compound; space group; method; result
Ba2SrGa2Sn2; No. 71; DFT-r2SCAN; "plasma frequency 2.13 eV; rms Fermi velocity 4.56 ×10⁵ m/s; resistivity times mean free path 50.9 ×10⁻¹⁶ Ω m²; lowest plasma frequency 0.91 eV; highest plasma frequency 2.91 eV; resistivity times mean free path along best axis 28.1 ×10⁻¹⁶ Ω m²"
Cu15Al4Si; No. 123; DFT-r2SCAN; "plasma frequency 7.60 eV; rms Fermi velocity 9.79 ×10⁵ m/s; resistivity times mean free path 8.63 ×10⁻¹⁶ Ω m²; lowest plasma frequency 7.10 eV; highest plasma frequency 7.84 eV; resistivity times mean free path along best axis 8.08 ×10⁻¹⁶ Ω m²"
BaCoSi2; No. 166; DFT-r2SCAN; "plasma frequency 3.52 eV; rms Fermi velocity 4.97 ×10⁵ m/s; resistivity times mean free path 20.8 ×10⁻¹⁶ Ω m²; lowest plasma frequency 2.01 eV; highest plasma frequency 4.07 eV; resistivity times mean free path along best axis 16.1 ×10⁻¹⁶ Ω m²"
MnAu6Zn5; No. 10; DFT-r2SCAN; "plasma frequency 6.64 eV; rms Fermi velocity 9.94 ×10⁵ m/s; resistivity times mean free path 11.7 ×10⁻¹⁶ Ω m²; lowest plasma frequency 6.05 eV; highest plasma frequency 7.45 eV; resistivity times mean free path along best axis 9.65 ×10⁻¹⁶ Ω m²"
CaAg3Ga2; No. 191; DFT-r2SCAN; "plasma frequency 5.46 eV; rms Fermi velocity 7.72 ×10⁵ m/s; resistivity times mean free path 14.0 ×10⁻¹⁶ Ω m²; lowest plasma frequency 4.59 eV; highest plasma frequency 6.89 eV; resistivity times mean free path along best axis 10.3 ×10⁻¹⁶ Ω m²"
Ca4LaS5; No. 139; DFT-r2SCAN; "plasma frequency 2.51 eV; rms Fermi velocity 6.05 ×10⁵ m/s; resistivity times mean free path 49.2 ×10⁻¹⁶ Ω m²; lowest plasma frequency 0.73 eV; highest plasma frequency 3.03 eV; resistivity times mean free path along best axis 34.2 ×10⁻¹⁶ Ω m²"
Sc4V2Zn3C3; No. 15; DFT-r2SCAN; "plasma frequency 1.74 eV; rms Fermi velocity 1.99 ×10⁵ m/s; resistivity times mean free path 35.1 ×10⁻¹⁶ Ω m²; lowest plasma frequency 1.60 eV; highest plasma frequency 1.84 eV; resistivity times mean free path along best axis 31.7 ×10⁻¹⁶ Ω m²"
Y7AsS5; No. 63; DFT-r2SCAN; "plasma frequency 2.41 eV; rms Fermi velocity 3.33 ×10⁵ m/s; resistivity times mean free path 30.2 ×10⁻¹⁶ Ω m²; lowest plasma frequency 1.97 eV; highest plasma frequency 2.76 eV; resistivity times mean free path along best axis 23.9 ×10⁻¹⁶ Ω m²"
NiCu; No. 164; DFT-r2SCAN; "plasma frequency 5.62 eV; rms Fermi velocity 3.90 ×10⁵ m/s; resistivity times mean free path 7.59 ×10⁻¹⁶ Ω m²; lowest plasma frequency 5.01 eV; highest plasma frequency 5.90 eV; resistivity times mean free path along best axis 6.49 ×10⁻¹⁶ Ω m²"
CaPt2Sn; P63/mmc; DFT-r2SCAN; "plasma frequency 5.66 eV; rms Fermi velocity 6.79 ×10⁵ m/s; resistivity times mean free path 11.6 ×10⁻¹⁶ Ω m²; lowest plasma frequency 4.48 eV; highest plasma frequency 6.16 eV; resistivity times mean free path along best axis 10.1 ×10⁻¹⁶ Ω m²"
CrPt6Ag; No. 123; DFT-r2SCAN; "plasma frequency 4.38 eV; rms Fermi velocity 3.36 ×10⁵ m/s; resistivity times mean free path 9.47 ×10⁻¹⁶ Ω m²; lowest plasma frequency 3.85 eV; highest plasma frequency 4.62 eV; resistivity times mean free path along best axis 8.54 ×10⁻¹⁶ Ω m²"
GdMgZn2; No. 225; DFT-r2SCAN; "plasma frequency 4.70 eV; rms Fermi velocity 7.25 ×10⁵ m/s; resistivity times mean free path 16.5 ×10⁻¹⁶ Ω m²"